First-principles data

With mBEEF, we obtain for the neutral tungsten vacancy (V_W) (site 1 of 2) in TaW₂CrN₄ (P1) (32-atom cell) a density of states within about 0.4 eV of the Fermi level of 0.309 states/eV per atom, a spin polarisation near the Fermi level of -7.48 %, a net spin moment of the cell of 0.568 μB and a largest spin moment on one atom of 2.555 μB.

With mBEEF, we obtain for the LiNi₂Si (110) surface (Fm3̄m) (5.8 Å film) (remark: doubtful: it includes the strain energy of another functional's geometry) a surface energy of 1.50 J/m2.

Calculations on the neutral rhodium vacancy (V_Rh) in Ti₄RhCo (P4/mmm) (24-atom cell, from the pure elements) with HSE06 hybrid DFT (remark: doubtful: it includes the strain energy of another functional's geometry) yield a formation energy of 3.20 eV.

With r2SCAN+D3(BJ), we obtain for a two-dimensional structure of HfSnS₂Te₂ (P2/m) (2 layers) (remark: doubtful) a work function of 5.44 eV.

With r2SCAN+rVV10, we obtain for a neutral Ta vacancy (site 1 of 2) in Ta2MoSe4Te2 (P3m1) (36-atom cell) a mean outward shift of the defect site's first shell of neighbours of 0.060 Å and a largest shift of a host atom of 0.113 Å.

Calculations on a lead dopant on a molybdenum site (Pb_Mo) in wolframite-type MgMoO₄ (1 in 4) with MS0 (remark: doubtful: it includes the strain energy of another functional's geometry) yield a substitution energy of 8.22 eV.

Calculations on the Ti₃Ru₄Al (100) surface (I4/mmm) (6.4 Å film) with HSE06 hybrid DFT yield a density of states within about 0.2 eV of the Fermi level of 0.462 states/eV per atom.

Calculations on a neutral Y vacancy (next to 1 Au and 2 Ge) in Y8AuGe5 (I-4) (28-atom cell, from the pure elements) with BEEF-vdW (remark: doubtful: it includes the strain energy of another functional's geometry) yield a formation energy of 2.29 eV.

Calculations on a neutral Mo-on-Nb antisite (site 2 of 2) in TaNb2MoS8 (Pmm2) (24-atom cell) with HSE06+D3(BJ) yield a density of states within about 0.4 eV of the Fermi level of 0.372 states/eV per atom.

With HSE12s, we obtain for Y₈C₃N (R3̄m) a density of states within about 0.4 eV of the Fermi level of 0.541 states/eV per atom.

Calculations on Y₃Zn₂Si₄ (C2/m) with r2SCAN meta-GGA yield a shortest distance between two atoms of 2.329 Å.

With r2SCAN meta-GGA, we obtain for Al5Ga3As6Sb2 (Cm) a formation energy of -0.44 eV/atom.

Calculations on the neutral phosphorus vacancy (V_P) (site 5 of 5) in In₂Al₄P₅As (P3m1) (48-atom cell) with r2SCAN meta-GGA (remark: doubtful: the moment doesn't fit the electron count, so bands are partly filled on this k-mesh) yield a net spin moment of the cell of 0.556 μB and a largest spin moment on one atom of 0.053 μB.

Calculations on NiAu₂In (I4/mmm) with HISS yield a density of states within about 0.2 eV of the Fermi level of 0.303 states/eV per atom and a mean Fermi velocity of 12.42 10⁵ m/s.

Calculations on the double perovskite Ca₂ScSbO₆ (010) surface (11.3 Å film) with HSE06 hybrid DFT yield a computed band gap of 4.07 eV.

With HSE12s, we obtain for Nb2VGe6 (C222) a density of states within about 0.4 eV of the Fermi level of 0.311 states/eV per atom.